DFT results

pristine β-Si$_3$N$_4$(10-10), etch step CH3Cl(g) → CH3 (on 1 N) + Cl (on 1 Si), with the surface's N-Si parted (CH3Cl breaking its C-Cl bond), simulation cell of 1.32 nm²; rev-vdW-DF2//r²SCAN+rVV10 (remark: not checked against measurements); E$_{ads}$ of the reactant (negative if bound) -1.17 eV; energy of reaction (infinitely separated reactants to product) -4.05 eV
hydroxylated (-111) surface of monoclinic ZrO$_2$, bearing 4.5 bridging OH groups per square nanometre, reaction OH* + EtSH → SEt* + H2O (surface group's replacement), A = 1.33 nm² per surface cell; r²SCAN+rVV10 (remark: not checked against measurements); reactant adsorption energy (negative if bound) -0.93 eV
amorphous SiO2 with 4.1 OH per nm², etch step (*O)Si(OH)3 + HCOOH(g) → *OH + Si(OCHO)(OH)3(g) (HCOOH breaking the last Si-O back bond; once the site has reacted with 2 H2O), at the Si that starts bonded to O at 1.61, O at 1.61, O at 1.63 and O at 1.65 Å, whose 1.63 Å bond breaks, 1.45 nm² cell; RPBE//r²SCAN+rVV10 (remark: not checked against measurements; one patch of a glass that a learned potential made; one site of one small amorphous model; the surface is metastable, as it has a lower form); E$_{ads}$ of the reactant (negative if bound) -0.18 eV; reaction energy from separated reactants to separated products 0.12 eV; adsorbed product complex energy with respect to the isolated reactants -0.03 eV; desorption energy of the gas-phase product 0.14 eV
mono-Cl-terminated Si(100)-(2×1) (one Cl bonded to each dimer atom), etch step (*Ge)(*Si)(*SiCl)SiCl + HCl(g) → (*Ge)(*Si)SiCl2 + *SiHCl (HCl breaking the Si-Si dimer bond; Ge in place of one of the site's Si neighbours), surface area of 1.18 nm² per cell; rev-vdW-DF2//r²SCAN+rVV10 (remark: not checked against measurements); reactant adsorption energy before reaction (negative means binding) -0.14 eV; product energy with respect to the separated reactants -0.05 eV
4H-SiC(0001) surface with each topmost Si atom terminated by one H atom, etch step (*C)3SiH + HF(g) → (*C)3SiF + H2(g) (HF replacing H), simulation cell of 0.98 nm²; rev-vdW-DF2//r²SCAN+rVV10 (remark: not checked against measurements; on the hexagonally stacked one of this polytype's two terraces); E$_{ads}$ of the reactant (negative if bound) -0.11 eV; reaction energy from separated reactants to separated products -1.28 eV; adsorbed product complex energy with respect to the isolated reactants -1.32 eV; desorption energy of the gas-phase product 0.04 eV
bare germanium (001) wafer surface, 2×1 reconstructed, reaction SiHCl3(g) → SiHCl2* + Cl* (dissociative adsorption; the two halves go to the two atoms of one dimer) at whichever two nearby dimer atoms give the lowest path (bare Ge and bare Ge), A = 2.56 nm² per surface cell; HSE06-D3(BJ)//r²SCAN+rVV10 (remark: not checked against measurements); reactant adsorption energy (negative if bound) -0.59 eV; E$_{rxn}$ (product vs. separated reactants) -1.84 eV
pristine Ir(111) surface, etch step O3(g) → O (on 1 Ir) + O2 (on 2 Ir) (O3 breaking its O-O bond), surface area of 1.02 nm² per cell; r²SCAN+rVV10 (remark: not checked against measurements); reactant adsorption energy before reaction (negative means binding) -2.90 eV
GaAs(110) clean surface, reaction PH3(g) → PH2* + H* (dissociative adsorption; PH2 goes to the Ga atom and H to the As atom) at two top atoms that surface each other across a trough (bare Ga and bare As), A = 1.35 nm² per surface cell; ωB97M-V//r²SCAN+rVV10 (remark: not checked against measurements); reactant adsorption energy (negative if bound) -0.78 eV; E$_{rxn}$ (product vs. separated reactants) -0.23 eV
(10-10) face of GaN with no preadsorbed species, etch step *Ga + *NH2 + HF(g) → *Ga-F + NH3(g) (HF turning NH2 into NH3; once the site has reacted with 2 HF), simulation cell of 0.99 nm²; rev-vdW-DF2//r²SCAN+rVV10 (remark: not checked against measurements); E$_{ads}$ of the reactant (negative if bound) -0.84 eV; reaction energy from separated reactants to separated products 1.66 eV; reaction energy ΔE at the most favourable site found (isolated reactants to isolated products) 0.01 eV; adsorbed product complex energy with respect to the isolated reactants -0.07 eV
clean 2×1 two-atomic-layer Ge film on Si(001), reaction Si2H6(g) → SiH3* + SiH3* (dissociative adsorption; the two halves go to neighbouring atoms of two dimers in one row) at whichever two nearby dimer atoms give the lowest path (bare Ge and bare Ge), A = 2.36 nm² per surface cell; r²SCAN+rVV10 (remark: not checked against measurements); reactant adsorption energy (negative if bound) -0.55 eV; E$_{rxn}$ (product vs. separated reactants) -1.70 eV; E$_{rxn}$ at the most stable site found (product vs. separated reactants) -1.95 eV
hydroxylated α-Al2O3(0001), with 15.3 bridging OH per nm², reaction O-H* + GaMe3 → O-GaMe2* + CH4 (first ligand exchange), 1.37 nm² cell; rev-vdW-DF2//r²SCAN+rVV10 (remark: not checked against measurements); reactant adsorption energy (negative if bound) -0.98 eV; reaction energy from separated reactants to separated products -0.98 eV; reaction energy ΔE, separated reactants → separated products, at the most favorable site found -1.35 eV; product-complex energy relative to the separated reactants (products adsorbed, not yet desorbed) -1.16 eV; desorption energy of the gaseous product 0.17 eV
monoclinic HfO$_2$(-111) chlorinated to 2.3 terminal and 6.9 bridging Cl per square nanometre, etch step *HfCl3 + HCl(g) → *HfCl3-Cl + H (on 1 O) (HCl splitting its H-Cl bond), surface area of 1.31 nm² per cell; ωB97M-V//r²SCAN+rVV10 (remark: not checked against measurements; includes the strain of a crowded layer); reactant adsorption energy before reaction (negative means binding) -0.28 eV; product energy with respect to the separated reactants 1.00 eV
LaF$_3$ surface with (0001) orientation, ligand transfer F* + Al(CH3)3 → CH3* + AlF(CH3)2, which hands CH3 to a top La atom (originally bonded to 9 F), surface area of 1.33 nm² per cell; rev-vdW-DF2//r²SCAN+rVV10 (remark: not checked against measurements); reactant adsorption energy before reaction (negative means binding) -1.24 eV; final-state energy before desorption, relative to the separated reactants -0.08 eV
bare Ru(0001), etch step HF(g) → F (on 3 Ru) + H (on 3 Ru) (HF breaking its H-F bond), 1.01 nm² cell; RPBE//r²SCAN+rVV10 (remark: not checked against measurements); reactant adsorption energy before reaction (negative means binding) 0.08 eV; product energy with respect to the separated reactants -0.41 eV